Q: What does DFT (r2SCAN) give for SrMgGa₄ (P6̄m2)?
A: The ΔEf is -0.38 eV atom⁻¹.

Task: estimate the OFR2 result for Mn₂Fe₄MgZnN₂ (I4/mmm) (remark: doubtful: it includes the strain energy of another functional's geometry).
Answer: ΔEf -0.16 eV atom⁻¹

Task: estimate the SevenNet-0 (machine-learned potential) result for Hf₃Ga₃Al₄Tl₂ (F222).
Answer: ΔEf -0.16 eV atom⁻¹

Task: estimate the DFT-PBEsol result for YMn₂Si (R3m).
Answer: ΔEf -0.41 eV atom⁻¹

Task: estimate the DFT (r2SCAN) result for Ru4CuAl5 (P4/m).
Answer: ΔEf -0.73 eV atom⁻¹

Q: What does DFT-PBEsol give for Sr₆Pt₂Au (P3̄1m)?
A: The ΔEf is -0.56 eV atom⁻¹.

Task: estimate the DFT (LDA) result for MgCd₄SeTe₄ (Cm) (remark: doubtful: it includes the strain energy of another functional's geometry).
Answer: ΔEf -0.47 eV atom⁻¹

Q: What does DFT (r2SCAN) give for TaMo₈ (I4/mmm)?
A: The ΔEf is -0.06 eV atom⁻¹.

Q: What does OFR2 give for a sheet of Lu2CAt2 (P-3m1) (1 layer) (remark: doubtful: it includes the strain energy of another functional's geometry)?
A: The ΔEf is -1.04 eV atom⁻¹.

Task: estimate the DFT (r2SCAN) result for CaInClBr₂ (Cmcm).
Answer: ΔEf -1.89 eV atom⁻¹

Task: estimate the DFT (r2SCAN) result for Pd2NiSb6 (P-31m).
Answer: ΔEf -0.22 eV atom⁻¹

Q: What does MACE-MPA-0 (machine-learned potential) give for TaMo₃W₂Al₂ (I4mm)?
A: The ΔEf is -0.06 eV atom⁻¹.

Q: What does MACE-MPA-0 (machine-learned potential) give for Sc3Te2Se2 (C2/m)?
A: The ΔEf is -1.49 eV atom⁻¹.

Task: estimate the DFT-PBEsol result for SrCaMgP₂ (Cmc2₁).
Answer: ΔEf -1.09 eV atom⁻¹

Q: What does hybrid DFT (HSE06) give for BaZnTiSe₄ (P4/nbm)?
A: The ΔEf is -1.45 eV atom⁻¹.

Q: What does OFR2 give for Ca₂PtAl₃ (R3̄m) (remark: doubtful: it includes the strain energy of another functional's geometry)?
A: The ΔEf is -0.65 eV atom⁻¹.

Q: What does r²SCAN+SOC give for MgPd₆Ga₈ (R3̄) (remark: doubtful: it includes the strain energy of another functional's geometry)?
A: The ΔEf is -0.57 eV atom⁻¹.

Task: estimate the r²SCAN+rVV10 result for Fe₅PtPd₂Ni₂ (P4mm).
Answer: ΔEf -0.13 eV atom⁻¹

Task: estimate the BEEF-vdW result for TaNiSi (P6̄2m) (remark: doubtful: it includes the strain energy of another functional's geometry).
Answer: ΔEf -0.57 eV atom⁻¹

Task: estimate the DFT-PBEsol result for TaMo₂BC (Pmc2₁).
Answer: ΔEf -0.14 eV atom⁻¹

Task: estimate the WC result for Ti₆As₂O (C2/m).
Answer: ΔEf -1.23 eV atom⁻¹

Task: estimate the DFT (LDA) result for ordered Mg₀.₅Hg₀.₅S (Cm).
Answer: ΔEf -0.96 eV atom⁻¹

Q: What does MS0 give for Ga6PAs5 (C2) (remark: doubtful: it includes the strain energy of another functional's geometry)?
A: The ΔEf is -0.37 eV atom⁻¹.

Q: What does mBEEF give for Nb₃VO₁₀ (P1) (remark: doubtful: it includes the strain energy of another functional's geometry)?
A: The ΔEf is -2.81 eV atom⁻¹.

Task: estimate the DFT (LDA) result for Ta₅Nb₂C₇ (R3̄m) (remark: doubtful: it includes the strain energy of another functional's geometry).
Answer: ΔEf -0.63 eV atom⁻¹

Task: estimate the DFT (r2SCAN) result for CrPt₅ (P4/mmm) (remark: doubtful).
Answer: ΔEf -0.14 eV atom⁻¹

Q: What does BEEF-vdW give for ScNiAl4 (P21/m) (remark: doubtful: it includes the strain energy of another functional's geometry)?
A: The ΔEf is -0.50 eV atom⁻¹.

Task: estimate the MACE-MPA-0+D3(BJ) (machine-learned potential) result for Ga₈TeSe₃S₄ (Cm).
Answer: ΔEf -0.62 eV atom⁻¹

Q: What does hybrid DFT (HSE06) give for BaCuAlSi₂ (I4̄m2) (remark: doubtful: it includes the strain energy of another functional's geometry)?
A: The ΔEf is -0.32 eV atom⁻¹.

Q: What does DFT-PBEsol give for BaCdO2 (Pnma)?
A: The ΔEf is -1.92 eV atom⁻¹.

Task: estimate the DFT (r2SCAN) result for Sc6Cu4AlIn (I4/mmm).
Answer: ΔEf -0.36 eV atom⁻¹

Q: What does DFT-PBEsol give for Co₄Pd₃Ni₃ (P3m1)?
A: The ΔEf is 0.09 eV atom⁻¹.